harmonic transition-state theory on optB88-vdW//rev-vdW-DF2 predicts that CH3CH2CH(a) → CH3CH2C(a) + H(a) on TiN(100)-N/Ti (remark: the same calculation in rev-vdW-DF2 missed its lab check on barriers) has a log10(k_f/s⁻¹) at 200 °C of 4.2, a log10(k_f/s⁻¹) at 300 °C of 5.7, a log10(k_f/s⁻¹) at 400 °C of 6.8 and a lg(k_rev/s⁻¹) at 300 °C, site-normalised, unit coverages of 10.7. r2SCAN gives a Ga atom (bonded to 5 O; 2.99 Å from the defect) at interstitial H (charge -1; as a hydroxyl; nearest metals Ga at 2.2 Å, Ga at 2.7 Å, Ga at 3.0 Å, Ga at 3.2 Å and Ga at 3.3 Å) in Ga2O3 (amorphous) (remark: such values missed their lab check; a learned potential made the glass; metals trap two of the electrons, and in HSE06 such forms are almost never as stable as charge +1; includes a lasting rearrangement of the glass) a ⁷¹Ga quadrupole coupling constant (C_Q) of -20.4 MHz and an electric field gradient asymmetry parameter of 0.28. PBEsol gives wz-AlN:Ca,Hf with 8.33% Ca and 8.33% Hf as percentages of all cation sites ((0001) film at +2% biaxial strain, one quasi-random Al40Ca4Hf4N48 cell) (remark: the same calculation in r2SCAN+rVV10 missed its lab check) a piezoelectric coupling coefficient k_t^2 of 19.1 %. HSE06 ΔSCF on r2SCAN geometries predicts that an In atom (with a share of the trapped electrons; neighbours O at 2.14, 2.20, 2.25, 2.26 and 2.27 Å; nearest metal Ga at 2.81 Å; 2.0 Å from the defect) at an O vacancy holding one H (charge -1; as H on metal; the missing O was bonded to 1 In, 2 Ga and 1 Zn; nearest metals Ga at 1.8 Å, In at 2.0 Å, In at 2.2 Å, Zn at 2.5 Å and In at 3.2 Å) in amorphous 1:2:1 indium-gallium-zinc oxide (remark: not checked against measurements; a learned potential made the glass; the structure isn't a minimum in HSE06; metals trap two of the electrons, and in HSE06 such forms are almost never as stable as charge +1; without the cell's charged background, about 0.2 eV higher per unit of positive charge) has a ΔE_B(In 3d) with respect to the pristine-film In average of -0.57 eV.